| formula | case | theory | remark | oxygen-17 quadrupolar coupling C_Q [MHz] | quadrupolar asymmetry parameter ηQ |
|---|---|---|---|---|---|
| low-density amorphous InGaZnO₄ (5.24 g/cm³) | O atom (neighbours Ga at 1.80 Å (which has 4 O), Zn at 1.93 Å (4 O), Zn at 1.93 Å (4 O); 2.57 Å from the defect) at an O vacancy holding one H (charge +1; as H on metal; the missing O was bonded to 1 Ga and 2 Zn; nearest metals Ga at 1.6 Å, Zn at 2.0 Å, Zn at 2.1 Å, Zn at 3.4 Å and Ga at 3.6 Å) | DFT-r2SCAN | such values missed their lab check; a learned potential made the glass | 5.57 | 0.46 |